We ran PBEsol on the band of the Si-O stretch of OH bonded to Si (mixed with the bend of OH bonded to Si; motion of the slab's own bonds; 5 modes per cell) at the reacting site before the step O-SiMe3* + ZrCl4 → O-ZrCl3* + SiMe3Cl (earlier: SiMe3(NMe2) binds at O-H and loses NMe2 as HNMe2) on hydroxylated (101) face of α-cristobalite SiO2 with 4.9 OH nm⁻² present as single silanols (1.6 nm² surface cell) and found that its mean length of the stretching bonds is 1.640 Å.